First-principles data

[r²SCAN] Hf3P (hafnium phosphide) (space group I-4): shear modulus of elasticity = 84 GPa, modulus of elasticity in tension = 210 GPa
[r²SCAN+rVV10] Sr2In2O5 (100) covered by KMgF3 (110): ideal work of separation = 1.01 J m-2, d_min (film–substrate) = 1.98 angstrom, interface dipole potential = 1.55 eV
[G0W0 from r²SCAN (with r²SCAN's spin-orbit coupling added)] CsRb2LuNb2O8 (space group P-3m1): calculated minimum direct band gap (G0W0+SOC) = 6.94 eV, calculated G0W0+SOC direct–fundamental gap difference = 0.08 eV
[r²SCAN with HSE06 band edges] Yb3Si5 in contact with AlGaAs2 (001) (remark: this method failed a lab check: a barrier's change between two contacts on one III–V crystal; this method failed a lab check: a barrier's change between two nitrides or other such compounds on Si or Ge): electron injection barrier = 0.316 eV, hole injection barrier = 1.42 eV